Computed values

r2SCAN+rVV10 predicts that the tetragonal molybdenum dinitride(103) surface (#122) has a surface energy of 1.0 J/m2.